Task: estimate the HSE06@PBE result for ZnCdMgS3 (P3m1) ((0001)-plane biaxial strain: +2.4%).
Answer: theoretical smallest direct gap 2.514 eV

Q: What does HSE06 hybrid DFT give for ZrPb2GeO6 (Amm2) ((100)-plane biaxial strain: -1.2%)?
A: The theoretical smallest direct gap is 3.585 eV.

Q: What does B3PW91 give for Al4P2AsSb (P-42m) (-2.4% uniaxial strain along [110])?
A: The theoretical smallest direct gap is 1.490 eV.

Task: estimate the DFT (PBE) result for Al4PAs3 (P3m1) (in the Ga4PAs3 lattice).
Answer: theoretical smallest direct gap 1.699 eV